Simulation summary

| formula | space group | functional | result |
|---|---|---|---|
| ZrNb₃Mn₈ | Cm | DFT (r2SCAN) | total magnetic moment per atom 0.0 μB/atom |
| Y₂Se₅ | Cmcm | hybrid DFT (HSE06) | calculated VBM–CBM gap 0.0 eV |